Calculations on MgCu2-type Fe2Y with r2SCAN+rVV10 yield a cohesive energy of 4.69 eV per atom. With r2SCAN+rVV10, we obtain for cubic S4Tl3V (I-43m, no. 217) a cohesive energy of 3.76 eV per atom. With DFT (r2SCAN), we obtain for Th7Rh3 (P63mc) a cohesive energy of 6.38 eV per atom. With DFT (r2SCAN), we obtain for V2CAs (P63/mmc) a cohesive energy of 5.58 eV per atom. With DFT (r2SCAN), we obtain for In6S7 (P21/m) a cohesive energy of 3.40 eV per atom. Calculations on skutterudite As3Ir with DFT (r2SCAN) yield a cohesive energy of 4.42 eV per atom. With RPA, we obtain for B20 CoSi (on the r2SCAN structure) a cohesive energy of 4.81 eV per atom. Calculations on ZrTe3O8 (Ia-3) with DFT (r2SCAN) yield a cohesive energy of 4.69 eV per atom. With DFT (r2SCAN), we obtain for cubic CuF (F-43m, no. 216) a cohesive energy of 3.32 eV per atom. Calculations on D019 GeMn3 with DFT (r2SCAN) yield a cohesive energy of 3.51 eV per atom. With DFT (r2SCAN), we obtain for BaCrO4 (Pnma) a cohesive energy of 5.40 eV per atom. Calculations on cubic C (Fd-3m, no. 227) with r2SCAN+rVV10 yield a cohesive energy of 7.64 eV per atom. Experimentally, it has a cohesive energy of 715 kJ/mol (diamond).